Calculated properties

| Compound | Case | Theory | Remark | Thermodynamic threshold (T = 0 K) [eV] |
|---|---|---|---|---|
| the gas-phase ion-pair formation e⁻ + SrCp → Sr⁺ + Cp⁻ + e⁻ | - | r²SCAN-D4//ωB97X-D3(BJ) | not checked against measurements | 6.94 |
| gas-phase dissociative ionization e⁻ + BMe2(NMe3) → BMe(NMe3) + CH3⁺ + 2 e⁻ | - | PBE0-D3(BJ)//ωB97X-D3(BJ) | not checked against measurements | 13.85 |
| gas-phase dissociative electron attachment e⁻ + Cu(acac)(CO) → Cu(CO)⁻ (as loosely held pieces) + acac | acac: acetylacetonato | r²SCAN-D4//ωB97X-D3(BJ) | not checked against measurements; a ground state's spin is unsure | 4.16 |
| gas-phase dissociative ionization e⁻ + Mo(dmae)2 → Mo(dmae) + dmae⁺ (rearranged) + 2 e⁻ | dmae: 2-dimethylaminoethoxo | r²SCAN-D4//ωB97X-D3(BJ) | not checked against measurements; a ground state's spin is unsure | 9.86 |
| the gas-phase dissociative electron attachment e⁻ + YCl2(OiPr) → YCl2 + OiPr⁻ | - | PBE0-D3(BJ)//ωB97X-D3(BJ) | not checked against measurements | 3.31 |
| the gas-phase ion-pair formation e⁻ + B(OEt)2 → B(OEt)⁻ (as loosely held pieces) + OEt⁺ (rearranged) + e⁻ | - | B2GP-PLYP-D3(BJ)//ωB97X-D3(BJ) | not checked against measurements | 9.05 |
| gas-phase ion-pair formation e⁻ + ZrMeCl2 → ZrMeCl⁺ + Cl⁻ + e⁻ | - | ωB97M-V//ωB97X-D3(BJ) | not checked against measurements | 8.44 |
| gas-phase dissociative ionization e⁻ + c-C4H6F2 → C4H6F⁺ (SMILES F[C]1CCC1) + F + 2 e⁻ | parent molecule: 1,1-difluorocyclobutane | ωB97M-V//ωB97X-D3(BJ) | - | 12.25 |
| gas-phase dissociative electron attachment e⁻ + GaMe(SiMe3) → Ga(SiMe3) + CH3⁻ | - | B2GP-PLYP-D3(BJ)//ωB97X-D3(BJ) | not checked against measurements | 1.83 |
| gas-phase dissociative ionization e⁻ + WF6(NHMe2) → WF5(NHMe2) + F⁺ + 2 e⁻ | - | r²SCAN-D4//ωB97X-D3(BJ) | not checked against measurements | 21.87 |
| ion-pair production in the gas phase (e + CF2=CH → C2HF⁺ + F⁻ + e) | parent molecule: 2,2-difluorovinyl radical | CCSD(T)//ωB97X-D3(BJ) | not checked against measurements | 10.49 |
| gas-phase ion-pair formation e⁻ + Cl2 → Cl⁺ + Cl⁻ + e⁻ | parent molecule: chlorine | PBE0-D3(BJ)//ωB97X-D3(BJ) | not checked against measurements | 11.94 |